Calculated properties

AMSET without the carriers' screening of phonons (r2SCAN's bands fitted to HSE06's, with spin-orbit coupling) gives stannite-type Cu2CdSiTe4 a Seebeck coefficient with 10¹⁹ electrons per cm³ at 600 K by AMSET of -275 μV/K, a rate at which polar phonons scatter electrons in the pure crystal at 600 K of 31.1 per ps, a share of polar phonons in the pure crystal's scattering of electrons at 600 K of 83 % and a conductivity with 10¹⁹ electrons per cm³ at 600 K by AMSET of 226 S/cm.
AMSET without the carriers' screening of phonons (r2SCAN's bands fitted to HSE06's, with spin-orbit coupling) gives tetragonal Al2SnTe (space group I-42d, No. 122) a Seebeck coefficient with 10¹⁹ electrons per cm³ at 600 K by AMSET of -411 μV/K, a rate at which polar phonons scatter electrons in the pure crystal at 600 K of 30.5 per ps, a share of polar phonons in the pure crystal's scattering of electrons at 600 K of 81 % and a conductivity with 10¹⁹ electrons per cm³ at 600 K by AMSET of 115 S/cm.
AMSET without the carriers' screening of phonons (r2SCAN's bands fitted to HSE06's, without spin-orbit coupling) predicts that orthorhombic Bi2SeS2 (space group Pnma, No. 62) (temperature: 600, bands: hse06, carriers: electrons, doping: 19) has a Seebeck coefficient with 10¹⁹ electrons per cm³ at 600 K by AMSET of -290 μV/K, a peak power factor with electrons at 600 K by AMSET of 6.0 μW/(cm K²), a peak power factor with electrons at 600 K by AMSET along the best axis of 11.5 μW/(cm K²), a ratio of the best axis's peak power factor with electrons at 600 K by AMSET to the worst axis's at that doping of 4.8 and a peak figure of merit with electrons at 600 K for an assumed lattice of 0.26.
AMSET without the carriers' screening of phonons (r2SCAN's bands fitted to HSE06's, with spin-orbit coupling) gives rhombohedral ordered Sn0.2Ge0.8Te0.8Se0.2 (space group R3m, No. 160) a Seebeck coefficient with 10¹⁹ electrons per cm³ at 600 K by AMSET of -313 μV/K, a rate at which polar phonons scatter electrons in the pure crystal at 600 K of 32.9 per ps, a share of polar phonons in the pure crystal's scattering of electrons at 600 K of 73 % and a conductivity with 10¹⁹ electrons per cm³ at 600 K by AMSET of 306 S/cm.
AMSET without the carriers' screening of phonons (r2SCAN's bands fitted to HSE06's, with spin-orbit coupling) gives cubic aluminium antimonide (space group F-43m, No. 216) a Seebeck coefficient with 10¹⁹ electrons per cm³ at 600 K by AMSET of -417 μV/K and a rate at which polar phonons scatter electrons in the pure crystal at 600 K of 22.6 per ps.
AMSET without the carriers' screening of phonons (r2SCAN's bands fitted to HSE06's, with spin-orbit coupling) gives cubic PtGeTe (space group P2_13, No. 198) a Seebeck coefficient with 10¹⁹ electrons per cm³ at 600 K by AMSET of -442 μV/K, a rate at which polar phonons scatter electrons in the pure crystal at 600 K of 22.8 per ps, a share of polar phonons in the pure crystal's scattering of electrons at 600 K of 85 % and a conductivity with 10¹⁹ electrons per cm³ at 600 K by AMSET of 114 S/cm.
AMSET without the carriers' screening of phonons (r2SCAN's bands fitted to HSE06's, with spin-orbit coupling) gives tetragonal BaSr3Bi2O (space group I4mm, No. 107) (temperature: 600, bands: hse06, carriers: electrons, doping: 19) a Seebeck coefficient with 10¹⁹ electrons per cm³ at 600 K by AMSET of -220 μV/K, a peak power factor with electrons at 600 K by AMSET of 3.1 μW/(cm K²), a peak power factor with electrons at 600 K by AMSET along the best axis of 4.4 μW/(cm K²), a ratio of the best axis's peak power factor with electrons at 600 K by AMSET to the worst axis's at that doping of 7.1 and a peak figure of merit with electrons at 600 K for an assumed lattice of 0.16.
AMSET without the carriers' screening of phonons (r2SCAN's bands fitted to HSE06's, with spin-orbit coupling) predicts that MgSiAsP (space group Cc) (temperature: 600, bands: hse06, carriers: electrons, doping: 19) has a Seebeck coefficient with 10¹⁹ electrons per cm³ at 600 K by AMSET of -254 μV/K, a peak power factor with electrons at 600 K by AMSET of 12.2 μW/(cm K²), a peak power factor with electrons at 600 K by AMSET along the best axis of 14.4 μW/(cm K²), a ratio of the best axis's peak power factor with electrons at 600 K by AMSET to the worst axis's at that doping of 1.2 and a peak figure of merit with electrons at 600 K for an assumed lattice of 0.42.
AMSET without the carriers' screening of phonons (r2SCAN's bands fitted to HSE06's, with spin-orbit coupling) gives Sc3InS6 (space group I41/amd) (temperature: 600, bands: hse06, carriers: electrons, doping: 19) a Seebeck coefficient with 10¹⁹ electrons per cm³ at 600 K by AMSET of -258 μV/K, a peak power factor with electrons at 600 K by AMSET of 3.2 μW/(cm K²), a peak power factor with electrons at 600 K by AMSET along the best axis of 3.9 μW/(cm K²), a ratio of the best axis's peak power factor with electrons at 600 K by AMSET to the worst axis's at that doping of 2.1 and a peak figure of merit with electrons at 600 K for an assumed lattice of 0.16.
AMSET without the carriers' screening of phonons (r2SCAN's bands fitted to HSE06's, with spin-orbit coupling) predicts that tetragonal ZnBe3Te4 (space group I-42m, No. 121) (temperature: 600, bands: hse06, carriers: electrons, doping: 19) has a Seebeck coefficient with 10¹⁹ electrons per cm³ at 600 K by AMSET of -412 μV/K, a peak power factor with electrons at 600 K by AMSET of 35.0 μW/(cm K²), a peak power factor with electrons at 600 K by AMSET along the best axis of 39.0 μW/(cm K²), a ratio of the best axis's peak power factor with electrons at 600 K by AMSET to the worst axis's at that doping of 1.4 and a peak figure of merit with electrons at 600 K for an assumed lattice of 0.98.
AMSET without the carriers' screening of phonons (r2SCAN's bands fitted to HSE06's, with spin-orbit coupling) gives orthorhombic Li2Tl2GeTe4 (space group Ibam, No. 72) (temperature: 600, bands: hse06, carriers: electrons, doping: 19) a Seebeck coefficient with 10¹⁹ electrons per cm³ at 600 K by AMSET of -287 μV/K, a peak power factor with electrons at 600 K by AMSET of 3.1 μW/(cm K²), a peak power factor with electrons at 600 K by AMSET along the best axis of 5.2 μW/(cm K²), a ratio of the best axis's peak power factor with electrons at 600 K by AMSET to the worst axis's at that doping of 2.6 and a peak figure of merit with electrons at 600 K for an assumed lattice of 0.15.
AMSET without the carriers' screening of phonons (r2SCAN's bands fitted to HSE06's, with spin-orbit coupling) predicts that K2PtS2 (space group Immm) (temperature: 600, bands: hse06, carriers: electrons, doping: 19) has a Seebeck coefficient with 10¹⁹ electrons per cm³ at 600 K by AMSET of -504 μV/K, a peak power factor with electrons at 600 K by AMSET of 12.2 μW/(cm K²), a peak power factor with electrons at 600 K by AMSET along the best axis of 25.1 μW/(cm K²), a ratio of the best axis's peak power factor with electrons at 600 K by AMSET to the worst axis's at that doping of 832.2 and a peak figure of merit with electrons at 600 K for an assumed lattice of 0.55.
AMSET without the carriers' screening of phonons (r2SCAN's bands fitted to HSE06's, with spin-orbit coupling) predicts that orthorhombic NaCuSe2 (space group Pnnm, No. 58) has a Seebeck coefficient with 10¹⁹ electrons per cm³ at 600 K by AMSET of -517 μV/K and a rate at which polar phonons scatter electrons in the pure crystal at 600 K of 95.8 per ps.
AMSET without the carriers' screening of phonons (r2SCAN's bands fitted to HSE06's, with spin-orbit coupling) predicts that tetragonal AgCuInGaTe4 (space group I-4, No. 82) has a Seebeck coefficient with 10¹⁹ electrons per cm³ at 600 K by AMSET of -121 μV/K and a rate at which polar phonons scatter electrons in the pure crystal at 600 K of 21.3 per ps.
AMSET without the carriers' screening of phonons (r2SCAN's bands fitted to HSE06's, with spin-orbit coupling) gives Bi2SnTe4 (space group R-3m) a Seebeck coefficient with 10¹⁹ electrons per cm³ at 600 K by AMSET of 15 μV/K, a rate at which polar phonons scatter electrons in the pure crystal at 600 K of 73.3 per ps, a share of polar phonons in the pure crystal's scattering of electrons at 600 K of 88 % and a conductivity with 10¹⁹ electrons per cm³ at 600 K by AMSET of 399 S/cm.
AMSET without the carriers' screening of phonons (r2SCAN's bands fitted to HSE06's, with spin-orbit coupling) gives alpha-As2Te3 (space group C2/m) a Seebeck coefficient with 10¹⁹ electrons per cm³ at 600 K by AMSET of -306 μV/K, a rate at which polar phonons scatter electrons in the pure crystal at 600 K of 64.4 per ps, a share of polar phonons in the pure crystal's scattering of electrons at 600 K of 81 % and a conductivity with 10¹⁹ electrons per cm³ at 600 K by AMSET of 169 S/cm.